Simulation summary

Bi3Ga3Sc10 [P-62m], neutral Sc self-interstitial, 32-site supercell, all Δμ = 0 relative to the elemental phases | r²SCAN | formation enthalpy: 2.20 eV
AuRh3La2 [R-3m], neutral Rh on the La site, 24-site supercell, all Δμ = 0 relative to the elemental phases | r²SCAN+SOC | formation enthalpy: 2.09 eV
Ru3Ta2Si2 [R3m], neutral vacant Si site (11-fold site), 28-site supercell, all Δμ = 0 relative to the elemental phases | GGA-PBEsol | formation enthalpy: 5.13 eV
InZnCoZr [F-43m], neutral In on the Zn site, 32-site supercell, all Δμ = 0 relative to the elemental phases | HSE06 (remark: doubtful: it includes the strain energy of another functional's geometry) | formation enthalpy: 1.07 eV
LiMnSb [P4/nmm], neutral Sb-on-Mn antisite, 24-atom cell, from the pure elements | r²SCAN | formation enthalpy: 2.39 eV
MgPt9Al2 [P4/mmm], neutral Mg-on-Pt antisite (site 2 of 4), 48-atom cell, from the pure elements | PET-OMat-S (machine-learned potential) | formation enthalpy: -0.93 eV
Ga2Au2Sr [P4/nmm], neutral C interstitial, 30-site supercell, all Δμ = 0 relative to the elemental phases | PET-OMat-S (machine-learned potential) | formation enthalpy: 2.50 eV
RuUB4 [Cmmm], neutral vacant U site, 24-site supercell, all Δμ = 0 relative to the elemental phases | HSE06 (remark: doubtful: it includes the strain energy of another functional's geometry) | formation enthalpy: 2.93 eV
FeMnScB2 [I-4m2], neutral vacant B site, 25-site supercell, all Δμ = 0 relative to the elemental phases | PET-OMat-S (machine-learned potential) | formation enthalpy: 2.38 eV
ordered Si0.5Ge0.3Sn0.2 [Cm], neutral vacant Si site (site 1 of 5), 30-site supercell, all Δμ = 0 relative to the elemental phases | PET-OMat-S (machine-learned potential) | formation enthalpy: 1.94 eV
SnTiSe2Te2 [P2/m], neutral Sn on the Ti site, 24-site supercell, all Δμ = 0 relative to the elemental phases | r²SCAN+D3(BJ) | formation enthalpy: 2.32 eV
ZrNb3N4 [P-6m2], neutral Zr-on-Nb antisite (site 1 of 2), 32-atom cell, from the pure elements | HSE06 (remark: doubtful: it includes the strain energy of another functional's geometry) | formation enthalpy: -1.09 eV
Au7Pd3 [C2/m], neutral vacant Pd site (next to 10 Au and 2 Pd), Au-rich case, periodic cell with 30 atoms | PET-MAD-S 1.6 (machine-learned potential) | formation enthalpy: 0.67 eV
PdNb3Ti4 [Pmmm], neutral Ti on the Nb site (8-fold site), 32-site supercell, all Δμ = 0 relative to the elemental phases | r²SCAN+SOC (remark: doubtful: it includes the strain energy of another functional's geometry) | formation enthalpy: -0.13 eV
Sr2CoOsO6 [I4/m], neutral Co-on-Os antisite, 40-atom cell, from the pure elements | BEEF-vdW (remark: doubtful: it includes the strain energy of another functional's geometry) | formation enthalpy: 0.28 eV
NiIrScY [F-43m], neutral Ir on the Ni site, 32-site supercell, all Δμ = 0 relative to the elemental phases | HSE06 (remark: doubtful: it includes the strain energy of another functional's geometry) | formation enthalpy: -1.02 eV
AlGaIn4N6 [P3], neutral vacant In site (site 1 of 2), 36-site supercell, all Δμ = 0 relative to the elemental phases | GGA-PBEsol | formation enthalpy: 6.40 eV
CuAg2Au5 [C2/m], neutral Ag on the Au site (next to 8 Au and 4 Cu), 32-site supercell, all Δμ = 0 relative to the elemental phases | vdW-DF (remark: doubtful: it includes the strain energy of another functional's geometry) | formation enthalpy: -0.09 eV
W3V4 [I4/mmm], neutral vacant W site (14-fold site), V-rich case, periodic cell with 35 atoms | r²SCAN | formation enthalpy: 3.66 eV
Zr6SiSb2 [P31m], neutral Sb on the Zr site (11-fold site), 27-site supercell, all Δμ = 0 relative to the elemental phases | r²SCAN+SOC (remark: doubtful: it includes the strain energy of another functional's geometry) | formation enthalpy: 1.97 eV
ordered ZrSe1.5Te0.5, neutral vacant Zr site (next to 4 Se and 2 Te) in a sheet, 24-site supercell, all Δμ = 0 relative to the elemental phases | GGA-PBEsol | formation enthalpy: 5.16 eV
spinel CdIn2Se4 [Fd-3m], neutral Cd-on-In antisite, 28-atom cell, from the pure elements | PET-OMat-S (machine-learned potential) | formation enthalpy: 0.69 eV
TaTl3S3Se [R3m], neutral vacant S site, 32-site supercell, all Δμ = 0 relative to the elemental phases | PET-MAD-S 1.6 (machine-learned potential) | formation enthalpy: 4.04 eV
WNb2TaS8 [R3m], neutral vacant S site (site 6 of 8), 36-site supercell, all Δμ = 0 relative to the elemental phases | SevenNet-0 (machine-learned potential) (remark: doubtful: it includes the strain energy of another functional's geometry) | formation enthalpy: 2.48 eV
Bi6AuPd [R-3], neutral vacant Au site, 32-site supercell, all Δμ = 0 relative to the elemental phases | r²SCAN | formation enthalpy: 0.75 eV
Ge5Si [R32], neutral Li interstitial, 48-atom cell, Ge-rich | HSE06 (remark: doubtful: it includes the strain energy of another functional's geometry) | formation enthalpy: 0.46 eV
ordered Ge0.125Si0.875 [P2/c], neutral vacant Si site (site 2 of 4), Si-rich case, periodic cell with 32 atoms | PET-MAD-S 1.6 (machine-learned potential) | formation enthalpy: 3.85 eV
K2ZrTaO6 [Fm-3m], neutral Zr vacancy, 40-atom cell, from the pure elements | r²SCAN | formation enthalpy: 19.42 eV
Zn2Rb2OS2 [C2/m], neutral vacant S site, 28-site supercell, all Δμ = 0 relative to the elemental phases | GGA-PBEsol | formation enthalpy: 3.44 eV
CuZrBr6 [C2], neutral H interstitial, 32-atom cell, from the pure elements | r²SCAN+D3(BJ)-ATM (remark: doubtful: it includes the strain energy of another functional's geometry) | formation enthalpy: 0.02 eV
Sn3Ge3Si8 [P1], neutral Sn self-interstitial, 42-site supercell, all Δμ = 0 relative to the elemental phases | GGA-PBEsol | formation enthalpy: 2.47 eV
Mo2WC3 [P-62m], neutral Mo on the W site, 36-site supercell, all Δμ = 0 relative to the elemental phases | SCAN+rVV10 (remark: doubtful: it includes the strain energy of another functional's geometry) | formation enthalpy: -0.07 eV